DFT results

## Ba2MgInAu4Zn4 (space group C2/m, #12)
MACE-MPA-0 (machine-learned potential) results
heat of formation: -0.5 eV atom⁻¹